* reaction Ru(C2H5)Cp(CO)2* + O* → Ru(cyclo[CCHCHCHCH])(C2H5)(CO)2* + OH* on Ru(0001) precovered with 7.5 O per nm², cell cross-section 1.59 nm^2: rev-vdW-DF2 r(C···H) of the scissile bond in the transition structure 1.29 Å, H-O bond length in the transition state (forming bond) 1.42 Å, ν_imag of the transition state (magnitude, slab frozen) 1026 cm⁻¹, net Bader charge of the adsorbate at the transition state -1.22 e, E_ZPE(TS) − E_ZPE(IS) -0.17 eV
* the reaction CHCHCHCHCHC* + O* → CCHCHCHCHC* + OH* on Rh(111): rev-vdW-DF2 r(C···H) of the scissile bond in the transition structure 1.43 Å, H-O bond length in the transition state (forming bond) 1.28 Å, ν_imag of the transition state (magnitude, slab frozen) 1715 cm⁻¹, net Bader charge of the adsorbate at the transition state -1.20 e, E_ZPE(TS) − E_ZPE(IS) -0.15 eV
* the reaction CH3CHCHC* → CH2CHCHC* + H* on Al/Rh-terminated RhAl(110): rev-vdW-DF2 (remark: the barrier may be far too high, as the path may not begin at the reactant's lowest pose) r(C···H) of the scissile bond in the transition structure 1.52 Å, ν_imag of the transition state (magnitude, slab frozen) 853 cm⁻¹, net Bader charge of the adsorbate at the transition state -0.93 e, E_ZPE(TS) − E_ZPE(IS) -0.19 eV
* the reaction CH3C(CH2)CH2* + O* → tmm* + OH* on Mo(111), tmm: trimethylenemethane: rev-vdW-DF2 r(C···H) of the scissile bond in the transition structure 1.46 Å, H-O bond length in the transition state (forming bond) 1.27 Å, ν_imag of the transition state (magnitude, slab frozen) 1471 cm⁻¹, net Bader charge of the adsorbate at the transition state -1.67 e, E_ZPE(TS) − E_ZPE(IS) -0.13 eV